Computed values

1. amorphous indium gallium zinc oxide with an atomic ratio of In:Ga:Zn = 2:1:1, Ga atom (bonded to 4 O; 2.57 Å from the defect) at an O vacancy (charge +2; the missing O was bonded to 2 In and 2 Ga; nearest metals In at 2.2 Å, In at 2.5 Å, Ga at 2.5 Å, Ga at 2.6 Å and In at 3.0 Å): DFT (r2SCAN) (remark: such values missed their lab check; a learned potential made the glass; includes a lasting rearrangement of the glass) ⁷¹Ga quadrupolar coupling constant C_Q 22.9 MHz, asymmetry parameter of the nuclear quadrupole interaction 0.83
2. zinc-blende SiC, cadmium substituting for silicon, q = +1, 3 unpaired spins, without phonon-carrier scattering: HSE06 (partly with r2SCAN force constants) + T-matrix and Boltzmann transport (remark: the same calculation in r2SCAN missed its lab check on dopants that give free carriers; the defect's scattering is probably a little low; leaves out scattering by the defect's spin or reorientation; may not be converged in the phonon mesh; rough, as it's largely extrapolated to long waves; from a small supercell, whose images affect the defect strongly) lattice thermal conductivity κL (300 K, 1e21 defects/cm³) 61.1 W/mK
3. Si (Fd-3m), (111) cleavage through a layer of substitutional Al on Si sites, Al coverage 1.95 atoms nm⁻² or 1 per 4 primitive 1×1 cells, no net cell charge, cleavage through a 2.36 Å interlayer gap: HSE06 on r2SCAN geometries (remark: not checked against measurements; may depend on the slab's thickness; less certain, as the guest may lift the face's reconstruction) change in relaxed ideal work of fracture per Al atom (energy at the new surface minus that in the bulk, negative if embrittling) -1.17 eV, relative change in relaxed cleavage energy compared with the pristine crystal -11.9 %, relaxed work of separation W_sep (both surfaces combined) 2.69 J/m2
4. neutral pyridine loss from gaseous GaH3(py) upon electron attachment to give GaH3⁻, py: pyridine: ωB97M-V//ωB97X-D3(BJ) (remark: not checked against measurements) thermodynamic threshold (T = 0 K) 0.67 eV
5. initially clean anatase TiO2(101) after substitution of 0.9 O atoms per nm², each by 2 Br, reaction O(surface) + 2 HBr(g) → 2 Br(surface) + H2O(g), surface unit cell of 1.16 nm²: HSE06//r2SCAN+rVV10 (remark: not checked against measurements) cumulative average reaction energy up to this coverage, starting from zero -0.74 eV
6. OH-terminated amorphous HfO2 (6.7 OH nm⁻²), reaction [C4H10O3P]H* + HfCl4 → [C4H10O3P]HfCl3* + HCl at a full inhibitor layer of butylphosphonic acid (bound by BuPO3H2 + OH* → PC4H10O3* + H2O; 3.3 per nm²), in-plane cell area 1.19 nm², pressure of the gas 10 Pa: transition-state theory on HSE06-D3(BJ)//r2SCAN+rVV10 (remark: not checked against measurements; an unconfirmed saddle; one patch of a glass that a learned potential made; with estimated vibrations) Arrhenius Ea of the reaction from the adsorbed state at 250 °C 0.53 eV, log10(k/s⁻¹) from the adsorbed state at 250 °C 8.0, log10(k_rev/s⁻¹) at 250 °C 11.3, log10 of the reactive sticking probability at 250 °C 0.0
7. CuAl2 (I4/mcm), manganese substituting for aluminum: optB86b-vdW on r2SCAN geometries (remark: not checked against measurements) E_sol(Mn), μ_Mn = E_bulk(Mn), μ_Al = E_bulk(Al) 0.67 eV
8. gas-phase reaction Hf(NEtMe)(OMe)3 → Hf(NHMe)(OMe)3 + C2H4: transition-state theory on ωB97M-V//PBE0-D3(BJ) (remark: not checked against measurements) log10[k∞(200 °C)/s⁻¹] -18.3, log10[k∞(300 °C)/s⁻¹] -12.8, log10[k∞(400 °C)/s⁻¹] -9.0
9. gas-phase EI fragmentation pathway P(NH2)2 + e⁻ → [P(NH2)]⁺ + NH2 + 2e⁻: B2GP-PLYP-D3(BJ)//ωB97X-D3(BJ) (remark: not checked against measurements) thermodynamic threshold (T = 0 K) 10.70 eV
10. Y3Rh2Si3 (Cmcm), r2SCAN-relaxed structure, a < b < c: PBEsol + Boltzmann transport with a constant mean free path (remark: not checked against measurements) [ρ(B) − ρ(0)]/ρ(0) (orbital, B ⊥ J, mean of three axes, Bλ = 100 T nm) 2.0 %, [ρ(B) − ρ(0)]/ρ(0) (orbital, B ⊥ J, mean of three axes, Bλ = 1000 T nm) 47 %, longitudinal orbital magnetoresistance Δρ/ρ at Bℓ = 100 T nm, averaged over three axes 0.79 %, longitudinal orbital magnetoresistance Δρ/ρ at Bℓ = 1000 T nm, averaged over three axes 11 %
11. elementary step cyclo[CH2CH2CH2CHCH]* → cyclo[CH2CH2CHCHCH]* + H* on the Cu(111) surface: non-spin-polarized r2SCAN+rVV10//rev-vdW-DF2 in VASP (remark: the same calculation in rev-vdW-DF2 missed its lab check; these minima needn't be the lowest) forward energy barrier measured from the nearest reactant-side minimum along the reaction path 1.094 eV, transition-state energy relative to the local minimum just after it on the reaction path 0.400 eV
12. gaseous WI5⁺, singlet, cation of: tungsten pentaiodide: ωB97X-D3(BJ) (remark: a ground state's spin is unsure; the ion may have a lower form) minimum center–ligand bond length r(W–I) 2.507 angstrom, longest center-to-ligand W–I distance 2.656 angstrom, minimum bond angle θ(I–W–I) 80 degrees, max. bond angle I-W-I 159 degrees
13. reaction of the silicon oxynitride model cluster Si(NH2)3-OSiH3 with aqueous F⁻ to break the Si–O bond, with 3 extra explicit water molecules and 1 M etchant, via an associative route: DLPNO-CCSD(T)/CBS//B3LYP-D4 plus ωB97M-V/SMD solvation (remark: this method missed its lab check) Δ‡G at 25 °C (greatest increase from the reactants or any preceding local minimum) 73.6 kJ/mol, log10 of the per-bond transition state theory rate in s⁻¹ at 25 °C in 1 M etchant -0.1
14. gas-phase dissociative electron attachment e⁻ + AlH(NHMe) → Al(NHMe) + H⁻: PBE0-D3(BJ)//ωB97X-D3(BJ) (remark: not checked against measurements) thermodynamic threshold (T = 0 K) 1.24 eV
15. the reaction HCOOH* + Cl* → HCOO* + HCl* on Mo(321): rev-vdW-DF2 O-H separation at the saddle point for the dissociating bond 1.33 angstrom, transition-state H–Cl distance for the bond being formed 1.48 angstrom, ν‡ (magnitude of the imaginary frequency, fixed slab) 394 cm⁻¹, q_ads(TS), net Bader charge -0.78 e, E_ZPE(TS) − E_ZPE(IS) -0.14 eV
16. Pt substituting for one Si atom at a depth of 5.3 Å in Si-terminated ZrSi2(021), axes c < a < b: BEEF-vdW on rescaled rev-vdW-DF2 geometries (remark: the same calculation in rev-vdW-DF2 missed its lab check on pure metals) substitutional formation energy E_form (Pt supplied by solid platinum, Si removed to solid silicon) -0.06 eV